We ran PET-MAD-S 1.6 (machine-learned potential) on rhombohedral MgPbSeTe(11-20) surface (R3m, no. 160) (4.3 Å slab) and found that its γ_surf is 0.20 J m-2.
When H-phase AlTi2N(11-20) surface (5.9 Å slab) is calculated with GGA-PBEsol, the γ_surf is 2.47 J m-2.
When the (11-20) surface plane of hexagonal NiFe intermetallic (P-6m2, no. 187) (6.2 Å slab) is calculated with MEAM (force field), the γ_surf is 2.15 J m-2.
When the (001) surface plane of platinum (Pt) (15.6 Å slab) is calculated with DFT-LDA, the γ_surf is 2.45 J m-2. In experiments on Pt (Fm-3m), the mean surface energy is 2.28 J/m² (polycrystal).
We ran GGA-PBE on the (0001) surface plane of hexagonal WSn2 intermetallic (P6222, no. 180) (5.0 Å slab) and found that its γ_surf is 0.86 J m-2.
We ran DFT-LDA on the (11-20) surface of Sn4GeSeTe4 (R3m) (6.6 Å film) (remark: doubtful: it includes the strain energy of another functional's geometry) and found that its γ_surf is 0.45 J m-2.
We ran r2SCAN meta-GGA on the (11-20) surface plane of trigonal HfNbCrN3 (hafnium niobium chromium nitride) (P3m1, no. 156) (4.8 Å slab) (remark: doubtful: it includes the strain energy of another functional's geometry) and found that its γ_surf is 2.60 J m-2.
When trigonal InBNSb(11-20) surface (P3m1, no. 156) (7.2 Å slab) is calculated with GGA-PBEsol, the γ_surf is 0.39 J m-2.
When the (11-20) surface of CsRbF2 (R-3m) (4.2 Å film) is calculated with GGA-PBE, the γ_surf is 0.21 J m-2.
We ran GGA-PBEsol on the (100) surface plane of tetragonal lithium zinc thiophosphate (LiZnPS4) (I-4, no. 82) (5.7 Å slab) and found that its γ_surf is 0.30 J m-2.
We ran PW91 on the (11-20) surface plane of rhombohedral bismuth monophosphide (BiP) (R3m, no. 160) (10.2 Å slab) (remark: doubtful: it includes the strain energy of another functional's geometry) and found that its γ_surf is 0.45 J m-2.
When the (100) surface plane of orthorhombic LiYAlSi2 (lithium yttrium aluminum silicide) (Imm2, no. 44) (8.1 Å slab) is calculated with GGA-PBE, the γ_surf is 0.98 J m-2.
When the (001) surface of C54 TiSi2 (Fddd) (8.5 Å film) is calculated with GGA-PBEsol (remark: doubtful: it includes the strain energy of another functional's geometry), the γ_surf is 2.14 J m-2.
We ran PET-MAD-S 1.6 (machine-learned potential) on the (11-20) surface plane of rhombohedral Ca2P (calcium phosphide) (R-3m, no. 166) (10.4 Å slab) and found that its γ_surf is 0.82 J m-2.
When the (010) surface plane of orthorhombic InAl2As3 (indium aluminum arsenide) (Imm2, no. 44) (12.4 Å slab) is calculated with GGA-PBE, the γ_surf is 0.69 J m-2.
We ran PBE+D3(BJ) on the (100) surface of Au3In (Pmmn) (9.4 Å film) (remark: doubtful: it includes the strain energy of another functional's geometry) and found that its γ_surf is 1.35 J m-2.
We ran PBE+D3 on β-potassium bismuth disulfide(10-10) surface (3.6 Å slab) (remark: doubtful: it includes the strain energy of another functional's geometry) and found that its γ_surf is 0.65 J m-2.
When the (11-20) surface plane of rhombohedral sodium bismuth disulfide (NaBiS2) (R-3m, no. 166) (8.0 Å slab) is calculated with PBE+D3(BJ) (remark: doubtful: it includes the strain energy of another functional's geometry), the γ_surf is 0.72 J m-2.
When the (11-20) surface plane of rhombohedral RhCo intermetallic (R-3m, no. 166) (5.2 Å slab) is calculated with GGA-PBEsol, the γ_surf is 2.66 J m-2.
When the (100) surface of MgZn4O5 (I-4) (10.8 Å film) is calculated with MACE-MPA-0 (machine-learned potential), the γ_surf is 1.60 J m-2.
When the (11-20) surface of ZrWC2 (P-6m2) (9.1 Å film) is calculated with AM05 (remark: doubtful: it includes the strain energy of another functional's geometry), the γ_surf is 2.78 J m-2.
When the (11-20) surface plane of trigonal NiAuSn2 intermetallic (P-3m1, no. 164) (10.4 Å slab) is calculated with GGA-PBE, the γ_surf is 0.82 J m-2.
When rhombohedral Cd5SeTe4(010) surface (R3m, no. 160) (6.8 Å slab) is calculated with SevenNet-l3i5 (machine-learned potential), the γ_surf is 0.21 J m-2.
When the (001) surface of HfTa2Si6 (C222) (13.3 Å film) is calculated with WC (remark: doubtful: it includes the strain energy of another functional's geometry), the γ_surf is 2.62 J m-2.
We ran r2SCAN+D3(BJ) on the (11-20) surface of In5N2P3 (R3m) (7.8 Å film) (remark: doubtful: it includes the strain energy of another functional's geometry) and found that its γ_surf is 0.69 J m-2.
When the (100) surface plane of lautite (CuAsS) (11.3 Å slab) is calculated with GGA-PBEsol, the γ_surf is 0.48 J m-2.
When rock salt lead monoselenide(110) surface (Fm-3m, no. 225) (8.7 Å slab) is calculated with PET-OMAD-S (machine-learned potential), the γ_surf is 0.33 J m-2.
We ran LDA (VWN) on the (110) surface plane of metallic silver (Ag) (17.6 Å slab) (remark: doubtful: it includes the strain energy of another functional's geometry) and found that its γ_surf is 1.30 J m-2. When Ag (Fm-3m) is measured, the mean surface energy is 1.14 J/m² (crystal-vapor).
We ran GGA-PBEsol on the (110) surface of cristobalite-like GeSe2 (I-42d) (10.2 Å film) and found that its γ_surf is 0.52 J m-2.
We ran r2SCAN meta-GGA on tetragonal NiLaBP(100) surface (P4/nmm, no. 129) (10.1 Å slab) and found that its γ_surf is 1.16 J m-2.
We ran MACE-MPA-0 (machine-learned potential) on the (11-20) surface of CoNi2Si6 (P-3m1) (7.6 Å film) and found that its γ_surf is 1.31 J m-2.
We ran PBE+D3(BJ) on the (111) surface plane of cubic Mg3Bi intermetallic (Pm-3m, no. 221) (10.5 Å slab) (remark: doubtful: it includes the strain energy of another functional's geometry) and found that its γ_surf is 0.70 J m-2.